Computed values

| crystal | case | method | remark | isotropic ²⁷Al hyperfine coupling a [MHz] | axial ²⁷Al hyperfine coupling b (A∥ = a + 2b) [MHz] |
|---|---|---|---|---|---|
| sapphire (Al2O3) | Cu_i center, charge +2, spin 1/2, about Ci symmetry, nucleus: Al with 6 O at 1.81 to 1.99 Å and 1 Cu at 2.25 Å, 2.25 Å from the atom with the most spin, mean of 2 alike | r2SCAN on HSE06 geometries | the isotropic part lacks core polarization | -5.52 | 0.83 |